We ran r2SCAN+rVV10 on MgErNaCl₆ in Fdd2, #43 and found that its theoretical density is 3.04 g cm⁻³ and its formation energy with respect to competing phases is 15 meV per atom.

We ran RPBE on the (001) facet of Ni₂GdGe₂ in I4/mmm, #139 and found that its E_ad of H using RPBE is -0.07 eV, its RPBE adsorption energy of CH₃ is 0.69 eV and its difference in adsorption energy (H minus CH₃) calculated with the RPBE functional is -0.76 eV.

When Rb₂CF₆ in I4̄2m, #121 is calculated with DFT (PBE), the theoretical density is 2.59 g cm⁻³, the formation energy with respect to competing phases is 41 meV per atom and the cohesion energy is 4.00 eV per atom.

We ran r2SCAN meta-GGA on TiTl₂F₆ in P3̄m1, #164 and found that its net magnetic moment μ is 0.0 Bohr magnetons per atom.

We ran r2SCAN+rVV10, against HSE06's band edges on Hᵢ in CdBrCl in Pna2₁, #33 and found that its energy of the defect's acceptor level (E_VBM = 0) is 3.21 eV.

When AgSbTe₂ in P4/mmm, #123 (face: (0 0 1)) is calculated with a learned potential, on slabs that it relaxed and DFT didn't, the average surface energy of the equilibrium crystal shape from slabs relaxed with a machine-learned potential rather than DFT is 0.40 J m⁻², the surface area share of the dominant form in the equilibrium morphology (slabs relaxed by ML potential, not DFT) is 24 %, the Wulff shape flatness (MLIP-relaxed slabs, no DFT relaxation) is 1.12, the Wulff shape elongation (MLIP-relaxed slabs, no DFT relaxation) is 1, the sphericity of the equilibrium crystal shape from slabs relaxed with a machine-learning potential rather than DFT is 0.95 and the area fraction of {001} facets in the Wulff shape (MLIP-relaxed slabs, no DFT relaxation) is 24 %.

When PtRh₂Re in P4mm, #99 is calculated with r2SCAN meta-GGA, the E_f is -0.1 eV per atom.

When BiRh₂CsSb in I4mm, #107 is calculated with DFT (PBE), the net magnetic moment μ is 0.0 Bohr magnetons per atom.